HSEsol run on NbAl₅ [R32] (remark: without LO-TO splitting) finished: top optical phonon = 393 cm-1
PET-OMat-S+D3(BJ) (machine-learned potential) run on C₃H₅N₅ [P2₁/c] (remark: without LO-TO splitting) finished: top optical phonon = 3087 cm-1
EAM (force field) run on Co2Cu4Al [R3m] (remark: without LO-TO splitting) finished: top optical phonon = 294 cm-1
PBEsol run on AlGa [R-3m] (remark: without LO-TO splitting) finished: top optical phonon = 262 cm-1
PET-MAD-S 1.6 (machine-learned potential) run on SrH₂F₄ [Fddd] (remark: without LO-TO splitting) finished: top optical phonon = 1603 cm-1
PET-OMAD-S (machine-learned potential) run on Na₂GaH₅ [P4/mmm] (remark: without LO-TO splitting) finished: top optical phonon = 1571 cm-1
PET-OMAD-S (machine-learned potential) run on V₅Ru₃ [P4/mmm] (remark: without LO-TO splitting) finished: top optical phonon = 337 cm-1
HSE06 run on PtPdAuGa [P4mm] (remark: without LO-TO splitting) finished: top optical phonon = 220 cm-1
PET-OMAD-S (machine-learned potential) run on HfNbCSb [P3̄m1] (remark: without LO-TO splitting) finished: top optical phonon = 585 cm-1
PET-OMat-S (machine-learned potential) run on SrMgAg₂In₂ [P3̄m1] (remark: without LO-TO splitting) finished: top optical phonon = 171 cm-1
PET-MAD-S 1.6 (machine-learned potential) run on GaAl₄N₅ [I4/m] (remark: without LO-TO splitting) finished: top optical phonon = 675 cm-1
PET-OMAD-S (machine-learned potential) run on Sc₄SnGeSe₂ [P2/m] (remark: without LO-TO splitting) finished: top optical phonon = 272 cm-1
PET-OMAD-S (machine-learned potential) run on Ge₄SSeTe₂ [Cmmm] (remark: without LO-TO splitting) finished: top optical phonon = 197 cm-1
PET-MAD-S 1.6+D3(BJ) (machine-learned potential) run on SrGaSiH [P3m1], +1.2% biaxial strain in the (10-10) plane (remark: without LO-TO splitting) finished: top optical phonon = 1102 cm-1
PET-OMAD-S (machine-learned potential) run on NbRh2Al5 [Cm] (remark: without LO-TO splitting) finished: top optical phonon = 396 cm-1
SevenNet-0 (machine-learned potential) run on Li₃VSSe₃ [R3m] (remark: without LO-TO splitting) finished: top optical phonon = 451 cm-1
MACE-MPA-0 (machine-learned potential) run on Ba₂CdB₂O₆ [R3̄m] (remark: without LO-TO splitting) finished: top optical phonon = 1143 cm-1
r2SCAN+rVV10 run on HfWS₂Se₂ [Cm] (remark: without LO-TO splitting) finished: top optical phonon = 345 cm-1
HSE06 run on SrCuSn [P6₃/mmc] (remark: without LO-TO splitting) finished: top optical phonon = 193 cm-1
PET-OMAD-S (machine-learned potential) run on InB₃N₄ [R3m] (remark: without LO-TO splitting) finished: top optical phonon = 1195 cm-1
SevenNet-0 (machine-learned potential) run on BaNi₄O₇ [P6₃/m] (remark: without LO-TO splitting) finished: top optical phonon = 392 cm-1
PBEsol run on SrZnSSe [R3m] (remark: without LO-TO splitting) finished: top optical phonon = 234 cm-1
PBEsol run on Ti₂WMn₃ [P4/mmm] (remark: without LO-TO splitting) finished: top optical phonon = 332 cm-1
PET-OMat-S (machine-learned potential) run on InGa2B3As6 [P3m1] (remark: without LO-TO splitting) finished: top optical phonon = 630 cm-1